Computed values

* gas-phase reaction [Ga(OMe)]2 → 2 Ga(OMe): r2SCAN-D4//PBE0-D3(BJ) (remark: not checked against measurements) dissociation enthalpy at 298 K 126.2 kJ/mol
* the gas-phase reaction [Re(CO)5]2 → 2 Re(CO)5: ωB97M(2)//PBE0-D3(BJ) (remark: not checked against measurements; the dimer is a loose pair) dissociation enthalpy at 298 K 277.3 kJ/mol
* gas-phase reaction [BH2(NEt2)]2 → 2 BH2(NEt2): PBE0-D3(BJ) (remark: not checked against measurements) dissociation enthalpy at 298 K 92.4 kJ/mol, reaction entropy at 298 K and 1 bar 229 J/(mol K)
* gas-phase reaction [SbI3]2 → 2 SbI3: PBE0-D3(BJ) (remark: not checked against measurements; the dimer is a loose pair) dissociation enthalpy at 298 K 39.3 kJ/mol, reaction entropy at 298 K and 1 bar 172 J/(mol K)
* gas-phase reaction [Cd(OMe)2]2 → 2 Cd(OMe)2: ωB97M-V//PBE0-D3(BJ) (remark: not checked against measurements) dissociation enthalpy at 298 K 156.0 kJ/mol, Gibbs energy of reaction at 298 K and 1 bar 109 kJ/mol, Gibbs energy of reaction at 500 K and 1 bar 72 kJ/mol, Gibbs energy of reaction at 700 K and 1 bar 37 kJ/mol
* gas-phase reaction [Mo(OEt)5]2 → 2 Mo(OEt)5: PBE0-D3(BJ) (remark: not checked against measurements; a ground state's spin is unsure) dissociation enthalpy at 298 K 110.5 kJ/mol, reaction entropy at 298 K and 1 bar 252 J/(mol K)
* gas-phase reaction [Zn(NMe2)2]2 → 2 Zn(NMe2)2: ωB97M-V//PBE0-D3(BJ) (remark: not checked against measurements) dissociation enthalpy at 298 K 153.2 kJ/mol, Gibbs energy of reaction at 298 K and 1 bar 97 kJ/mol, Gibbs energy of reaction at 500 K and 1 bar 59 kJ/mol, Gibbs energy of reaction at 700 K and 1 bar 22 kJ/mol
* gas-phase reaction [Mg(NMe2)2]2 → 2 Mg(NMe2)2: ωB97M-V//PBE0-D3(BJ) (remark: not checked against measurements) dissociation enthalpy at 298 K 251.0 kJ/mol, Gibbs energy of reaction at 298 K and 1 bar 196 kJ/mol, Gibbs energy of reaction at 500 K and 1 bar 157 kJ/mol, Gibbs energy of reaction at 700 K and 1 bar 119 kJ/mol
* gas-phase reaction Al3H3(CH3)6 → 3 AlH(CH3)2: optB88-vdW//PBE0-D3(BJ) (remark: not checked against measurements) dissociation enthalpy at 298 K 237.5 kJ/mol
* gas-phase reaction [InMe2(vinyl)]2 → 2 InMe2(vinyl): ωB97M(2)//PBE0-D3(BJ) (remark: not checked against measurements) dissociation enthalpy at 298 K 87.1 kJ/mol
* gas-phase reaction [BCl2(OEt)]2 → 2 BCl2(OEt): PBE0-D3(BJ) (remark: not checked against measurements) dissociation enthalpy at 298 K 42.0 kJ/mol, reaction entropy at 298 K and 1 bar 219 J/(mol K)
* gas-phase reaction [SrEt2]2 → 2 SrEt2: r2SCAN-D4//PBE0-D3(BJ) (remark: not checked against measurements) dissociation enthalpy at 298 K 229.3 kJ/mol
* the gas-phase reaction [AlH2(SH)]2 → 2 AlH2(SH): r2SCAN-D4//PBE0-D3(BJ) (remark: not checked against measurements) dissociation enthalpy at 298 K 162.8 kJ/mol
* the gas-phase reaction [CrO2Cl2]2 → 2 CrO2Cl2: r2SCAN-D4//PBE0-D3(BJ) (remark: not checked against measurements; the dimer is a loose pair) dissociation enthalpy at 298 K 7.3 kJ/mol
* the gas-phase reaction [ZnMe(OMe)]2 → 2 ZnMe(OMe): r2SCAN-D4//PBE0-D3(BJ) (remark: not checked against measurements) dissociation enthalpy at 298 K 151.5 kJ/mol
* the gas-phase reaction [BeH2]2 → 2 BeH2: ωB97M-V//PBE0-D3(BJ) (remark: not checked against measurements) dissociation enthalpy at 298 K 124.4 kJ/mol, Gibbs energy of reaction at 298 K and 1 bar 89 kJ/mol, Gibbs energy of reaction at 500 K and 1 bar 64 kJ/mol, Gibbs energy of reaction at 700 K and 1 bar 39 kJ/mol
* gas-phase reaction [Sn(NH2)2]2 → 2 Sn(NH2)2: ωB97M(2)//PBE0-D3(BJ) (remark: not checked against measurements) dissociation enthalpy at 298 K 139.3 kJ/mol
* the gas-phase reaction [Sc(OH)3]2 → 2 Sc(OH)3: r2SCAN-D4//PBE0-D3(BJ) (remark: not checked against measurements) dissociation enthalpy at 298 K 261.9 kJ/mol
* the gas-phase reaction Zr2I8 → 2 ZrI4: PBE0-D3(BJ) (remark: not checked against measurements) dissociation enthalpy at 298 K 43.5 kJ/mol, reaction entropy at 298 K and 1 bar 165 J/(mol K)
* gas-phase reaction [Ga(NCO)3]2 → 2 Ga(NCO)3: r2SCAN-D4//PBE0-D3(BJ) (remark: not checked against measurements) dissociation enthalpy at 298 K 154.2 kJ/mol
* gas-phase reaction Al2Me6 → 2 AlMe3: CCSD(T)//PBE0-D3(BJ) dissociation enthalpy at 298 K 85.6 kJ/mol
* gas-phase reaction Cu4I4 → 4 CuI: r2SCAN+rVV10//PBE0-D3(BJ) (remark: not checked against measurements) dissociation enthalpy at 298 K 787.5 kJ/mol
* the gas-phase reaction [Zn(NCO)2]2 → 2 Zn(NCO)2: ωB97M(2)//PBE0-D3(BJ) (remark: not checked against measurements) dissociation enthalpy at 298 K 119.8 kJ/mol
* gas-phase reaction [Mo(OH)4]2 → 2 Mo(OH)4: r2SCAN-D4//PBE0-D3(BJ) (remark: not checked against measurements; a ground state's spin is unsure) dissociation enthalpy at 298 K 177.9 kJ/mol
* gas-phase reaction [ZnHBr]2 → 2 ZnHBr: ωB97M(2)//PBE0-D3(BJ) (remark: not checked against measurements) dissociation enthalpy at 298 K 68.7 kJ/mol
* the gas-phase reaction Zr2Cl8 → 2 ZrCl4: r2SCAN-D4//PBE0-D3(BJ) (remark: not checked against measurements) dissociation enthalpy at 298 K 35.3 kJ/mol
* gas-phase reaction [BCl2(NH2)]2 → 2 BCl2(NH2): PBE0-D3(BJ) (remark: not checked against measurements) dissociation enthalpy at 298 K 74.9 kJ/mol, reaction entropy at 298 K and 1 bar 204 J/(mol K)
* gas-phase reaction [La(OSiMe3)3]2 → 2 La(OSiMe3)3: ωB97M(2)//PBE0-D3(BJ) (remark: not checked against measurements) dissociation enthalpy at 298 K 258.2 kJ/mol
* gas-phase reaction [Mg(OEt)2]2 → 2 Mg(OEt)2: r2SCAN-D4//PBE0-D3(BJ) (remark: not checked against measurements) dissociation enthalpy at 298 K 287.1 kJ/mol
* gas-phase reaction [InH2(SH)]2 → 2 InH2(SH): r2SCAN-D4//PBE0-D3(BJ) (remark: not checked against measurements) dissociation enthalpy at 298 K 142.0 kJ/mol
* gas-phase reaction [In(SH)3]2 → 2 In(SH)3: ωB97M-V//PBE0-D3(BJ) (remark: not checked against measurements) dissociation enthalpy at 298 K 114.6 kJ/mol, Gibbs energy of reaction at 298 K and 1 bar 65 kJ/mol, Gibbs energy of reaction at 500 K and 1 bar 28 kJ/mol, Gibbs energy of reaction at 700 K and 1 bar -9 kJ/mol
* the gas-phase reaction Mo2O4Br4 → 2 MoO2Br2: CCSD(T)//PBE0-D3(BJ) (remark: not checked against measurements) dissociation enthalpy at 298 K 28.1 kJ/mol